aminated m-HfO$_{2}$(001) (3.8 μ-NH$_{2}$ nm⁻², 3.8 μ-OH nm⁻²), C atom (in C5H7O2; bonded to 3 H and C; one of 2 alike) of reacted acetylacetone (enol) (split into C5H7O2 (on Hf) and H (on N)), coverage 0.95 × 10¹⁴ cm⁻²; PBEsol ΔSCF on r2SCAN+rVV10 geometries (remark: its lab check passed, but had no case like this; the surface is metastable, as it has a lower form; other products may be lower); core-level C 1s binding energy (from the vacuum level of the adsorbate-free surface, calibrated to one measured line): 289.93 eV
Si$_{0.5}$Ge$_{0.5}$(100) surface with OH bound to the Si atom and H to the Ge atom of each dimer, on alternating sides of the row, C atom (in C2H4O2; bonded to 2 O and C, and to Ge of the surface) of reacted acetic acid (inserted into a surface Ge-Si bond), coverage 0.82 × 10¹⁴ cm⁻²; r2SCAN ΔSCF on r2SCAN+rVV10 geometries (remark: one random arrangement of the alloy; other products may be lower); core-level C 1s binding energy (from the vacuum level of the adsorbate-free surface, calibrated to one measured line): 291.77 eV
bare W(110), C atom (in C4F3; bonded to F and 2 C, and to W of the surface) of reacted hexafluorobutadiene (split into 3 × F (on W) and C4F3 (on W)), coverage 0.88 per nm²; RPBE ΔSCF on r2SCAN+rVV10 geometries (remark: its lab check passed, but had no case like this; other products may be lower); core-level C 1s binding energy (from the Fermi level, calibrated to one measured line): 286.15 eV
clean Ru(0001), C atom (in CH3N; bonded to 3 H and N) of the adsorbed product of the step NMe2* → NMe* + CH3* (earlier: NMe2 is adsorbed alone), coverage 0.99 × 10¹⁴ cm⁻²; r2SCAN ΔSCF on r2SCAN+rVV10 geometries (remark: its lab check passed, but had no case like this; the product may have lower forms); core-level C 1s binding energy (from the Fermi level, calibrated to one measured line): 285.17 eV
α-cristobalite SiO2(101) with 4.9 single silanols per nm², C atom (in C8H12HfNO2; bonded to H, 2 C and Hf; one of 5 alike) of the adsorbed product of the step O-Hf(C5H5)(NMe2)2* + HCOOH → O-Hf(C5H5)(NMe2)(O2CH)* + HNMe2 (earlier: HfCp(NMe2)3 binds at O-H and loses NMe2 as HNMe2), coverage 0.61 per nm²; HSE06 ΔSCF on r2SCAN+rVV10 geometries (remark: its lab check passed, but had no case like this; the product may have lower forms); core-level C 1s binding energy (from the vacuum level of the adsorbate-free surface, calibrated to one measured line): 290.42 eV
Si(100)-(2×1) with every dimer capped by one OH and one H, the OH groups aligned on one side of the row, C atom (in C2H4O2; bonded to 2 O and C, and to Si of the surface) of reacted acetic acid (inserted into a surface Si-Si bond), coverage 0.85 × 10¹⁴ cm⁻²; PBEsol ΔSCF on r2SCAN+rVV10 geometries (remark: other products may be lower); core-level C 1s binding energy (from the vacuum level of the adsorbate-free surface, calibrated to one measured line): 291.74 eV
bare MgO(100), C atom (bonded to O and W; one of 5 alike) of intact adsorbed W(CO)6, coverage 0.71 per nm²; HSE06 ΔSCF on r2SCAN+rVV10 geometries (remark: its lab check passed, but had no case like this); core-level C 1s binding energy (from the vacuum level of the adsorbate-free surface, calibrated to one measured line): 291.36 eV
amorphous Al$_{2}$O$_{3}$ bearing 7.2 fluorine atoms per square nanometer, C atom (bonded to 2 H, C and S) of intact adsorbed EtSH, coverage 0.90 × 10¹⁴ cm⁻²; PBEsol ΔSCF on r2SCAN+rVV10 geometries (remark: its lab check passed, but had no case like this; one small patch, and a learned potential made the glass; the surface is metastable, as it has a lower form; a bond of the surface opens); core-level C 1s binding energy (from the vacuum level of the adsorbate-free surface, calibrated to one measured line): 292.19 eV
bare Co(0001), C atom (in C3H9Si; bonded to 3 H and Si; one of 3 alike) of reacted SiHMe3 (split into C3H9Si (on Co) and H (on Co)), coverage 1.19 per nm²; r2SCAN ΔSCF on r2SCAN+rVV10 geometries (remark: its lab check passed, but had no case like this; other products may be lower); core-level C 1s binding energy (from the Fermi level, calibrated to one measured line): 283.40 eV
gaseous aniline, C atom (bonded to H and 2 C; C-C 1.39 Å; the higher in binding energy of 2 such; one of 2 alike), isolated-molecule calculation; PBEsol ΔSCF on r2SCAN+rVV10 geometries; core-level C 1s binding energy (from the vacuum level, calibrated to one measured line): 290.14 eV; core-level C 1s binding-energy shift (relative to C bonded to 4 H in gaseous CH4): -0.70 eV
bare Mo(110), C atom (in C10H9ClHf; bonded to 2 C and Hf, and to 2 Mo of the surface) of reacted HfCp2Cl2 (split into C10H9ClHf (on Mo), H (on Mo) and Cl (on Mo)), coverage 0.89 per nm²; RPBE ΔSCF on r2SCAN+rVV10 geometries (remark: its lab check passed, but had no case like this; other products may be lower); core-level C 1s binding energy (from the Fermi level, calibrated to one measured line): 284.20 eV
bare, unpassivated (110) RuAl, C atom (in C14H17Ru; bonded to 2 C and Ru, and to Ru of the surface) of reacted Ru(EtCp)2 (split into C14H17Ru (on Al and Ru) and H (on Ru)), coverage 1.00 × 10¹⁴ cm⁻²; r2SCAN ΔSCF on r2SCAN+rVV10 geometries (remark: its lab check passed, but had no case like this; other products may be lower); core-level C 1s binding energy (from the Fermi level, calibrated to one measured line): 284.35 eV
clean Ir(111), C atom (in C2H6NSi; bonded to 3 H and N; one of 2 alike) of reacted SiH3(NMe2) (split into C2H6NSi (on Ir) and 3 × H (on Ir)), coverage 0.98 × 10¹⁴ cm⁻²; PBEsol ΔSCF on r2SCAN+rVV10 geometries (remark: its lab check passed, but had no case like this; other products may be lower; the hole is probably overscreened in this small cell; a charge-transfer final state, so the main line may lie higher); core-level C 1s binding energy (from the Fermi level, calibrated to one measured line): 285.92 eV
gaseous tetraethoxohafnium (Hf(OEt)4), C atom (bonded to 3 H and C; one of 4 alike), isolated-molecule calculation; RPBE ΔSCF on r2SCAN+rVV10 geometries (remark: its lab check passed, but lacked some of these elements); core-level C 1s binding energy (from the vacuum level, calibrated to one measured line): 290.30 eV; core-level C 1s binding-energy shift (relative to C bonded to 4 H in gaseous CH4): -0.54 eV
amorphous InGaZnO$_{4}$ with 6.9 OH groups/nm², C atom (bonded to H, 2 C and Mg; C-C 1.39 to 1.47 Å, C-Mg 2.56 Å) of intact adsorbed MgCp2, coverage 0.86 × 10¹⁴ cm⁻²; PBEsol ΔSCF on r2SCAN+rVV10 geometries (remark: its lab check passed, but had no case like this; one small patch, and a learned potential made the glass; the surface is metastable, as it has a lower form; partly dissociated, with a bond stretched by over 18%; a bond of the surface opens); core-level C 1s binding energy (from the vacuum level of the adsorbate-free surface, calibrated to one measured line): 288.81 eV
bare, unpassivated (110) NiAl, C atom (bonded to 3 H and N) of intact adsorbed HNEtMe, coverage 1.08 × 10¹⁴ cm⁻²; RPBE ΔSCF on r2SCAN+rVV10 geometries (remark: its lab check passed, but had no case like this; the hole is probably overscreened in this small cell); core-level C 1s binding energy (from the Fermi level, calibrated to one measured line): 286.03 eV